Simulation summary

Formula & Space group & System & Theory & Surface energy σ [J/m2] \\
\hline
orthorhombic Li$_{2}$BaI$_{4}$ & Cccm & (131) face & r2SCAN+rVV10 & 0.24 \\
orthorhombic AcPt$_{2}$Sn & Pmma & (001) face & r2SCAN+rVV10 & 0.72 \\